Calculated properties

Within MACE-MPA-0+D3(BJ) (machine-learned potential), Bi2Sb6SeS5Te6 (No. 6) is found to have an average volume per atom of 28 Å³ per atom.
V2TiHfO8 (No. 21) was studied in PET-OMat-S (machine-learned potential), where its average volume per atom equals 12 Å³ per atom.